Computed values

formula & method & remark & 0 K thermochemical threshold energy [eV] \\
\hline
the gas-phase dissociative electron attachment e⁻ + ZrCl3(NH2) → ZrCl3 + NH2⁻ & B2GP-PLYP-D3(BJ)//ωB97X-D3(BJ) & not checked against measurements & 3.63 \\